Calculated properties

| Crystal | Space group | System | Functional | Remark | Result |
|---|---|---|---|---|---|
| interstitial H atom in amorphous InGaSnZnO of composition In:Ga:Sn:Zn = 2:1:1:2 | - | 145-atom model no. 2 | HSE06 | a learned potential made the glass; not checked against measurements; the RPA puts such levels lower in energy; the trap may ionise in a larger cell | transition level below conduction band (+1/-1, between each charge's most stable site) -0.77 eV |
| interstitial H in amorphous In-Sn-Zn oxide (In:Sn:Zn = 1:1:1) | - | mean over sites | HSE06 | a learned potential made the glass; not checked against measurements; the RPA puts such levels lower in energy | transition level below conduction band (+1/-1, counting only the hydride at -1) -1.24 eV |
| interstitial H in amorphous In-Sn-O with an In/Sn atomic ratio of 9/1 | - | 153-atom model no. 3 | r2SCAN | a learned potential made the glass; not checked against measurements; the RPA puts such levels lower in energy | transition level below conduction band (+1/-1, between each charge's most stable site, counting only the hydride at -1) -1.47 eV; transition level below conduction band (+1/-1, between each charge's most stable site) -1.27 eV |
| InAl7N8 | Cm, No. 8 | interstitial silicon (Si_i), atomically ordered alloy | DD-RSH-CAM | a lower state may be missing; not converged with the cell's size; this method missed its lab check | transition level below conduction band (0/-1) 1.10 eV |
| interstitial O in amorphous In-Ga-Zn-O with an In:Ga:Zn atomic ratio of 3:2:1 | - | where the defect of charge 0 is a peroxide species, first O coordinated to Ga at 1.88 Å and In at 2.26 Å, second to In at 2.10 and 2.24 Å | r2SCAN | a learned potential made the glass; not checked against measurements, and a related check on crystals missed; a single hole may be bound too weakly; one site in one model | transition level below conduction band (0/-1) 0.67 eV; transition level below conduction band (-1/-2) 0.87 eV; transition level above valence band (0/-1) 0.65 eV; transition level above valence band (-1/-2) 0.45 eV |
| amorphous gallium zinc oxide (5:1 Ga:Zn) with one O replaced by N | - | at the oxygen site whose three bonds to gallium measured 1.84, 1.88 and 1.90 Å before defect formation | HSE06 | a learned potential made the glass; not checked against measurements, and a related check on crystals missed; a single hole may be bound too weakly; one site in one model | transition level below conduction band (+1/0) 1.97 eV; transition level below conduction band (0/-1) 1.42 eV; transition level above valence band (+1/0) 1.43 eV; transition level above valence band (0/-1) 1.97 eV |
| O-site vacancy in 5:1 In:Ti amorphous oxide (cation atomic ratio) | - | mean across 7 O positions with 3-fold coordination by In | HSE06 | a learned potential made the glass; not checked against measurements; the RPA puts such levels lower in energy; single trapped electrons weren't searched, and may be lower in hybrids; leaves out sites that trap nothing; some of its traps are shallow in r2SCAN, and may ionise in a larger cell | transition level below conduction band (+2/0) -0.16 eV; transition level below conduction band (+2/0, after any downhill hop at each charge) -0.27 eV; transition level below conduction band (+2/0, with both charges kept at one site) 0.34 eV |
| self-trapped holes (a peroxide at charge +2) in amorphous InGaZnO4 (cooled at 3 K/ps) | - | on atoms within a few Å of an O site at the top of the valence band, originally bonded to Ga at 1.86 Å, Zn at 2.01 Å, Ga at 2.08 Å, Zn at 2.16 Å | HSE06 | a learned potential made the glass; not checked against measurements, and a related check on crystals missed; one site in one model | transition level below conduction band (+2/0) 1.54 eV; transition level above valence band (+2/0) 1.02 eV |
| Ru atom occupying the N lattice site of a freestanding h-BN single layer | - | - | rev-vdW-DF2 | the conduction band edge is a weakly bound state; such values missed their lab check | transition level below conduction band (+1/0) 4.42 eV; transition level below conduction band (0/-1) 1.62 eV |
| amorphous indium gallium oxide (2:1 In:Ga) with one O replaced by Cl | - | at the oxygen site bound to gallium at 1.87 and 1.89 Å and to indium at 2.41 and 2.47 Å prior to defect formation | DD-PBE0 | a learned potential made the glass; not checked against measurements; one site in one model; one of its charges may have a lower form; includes a lasting rearrangement of the glass | transition level below conduction band (+1/-1) -0.55 eV |
| interstitial O in amorphous In-Ga-Zn oxide (In:Ga:Zn = 1:1:2) | - | at a site where it rests at charge 0 as a peroxide ion, with O bonded to Zn at 1.97 Å, In at 2.17 Å, and O bonded to Zn at 2.06 Å, Zn at 2.06 Å, Zn at 2.41 Å | DD-PBE0 | a learned potential made the glass; not checked against measurements, and a related check on crystals missed; one site in one model | transition level below conduction band (0/-2) 1.24 eV; transition level above valence band (0/-2) 2.31 eV |
| PbZrO3 (PZO) | Pbam, No. 55 | magnesium on the lead site (MgPb), Wyckoff site 4g, coordinated by 4 O atoms, average bond length 2.50 Å | HSE06 | the carriers may be the host's own; the host's gap is unsure | transition level below conduction band (0/-2) 0.42 eV |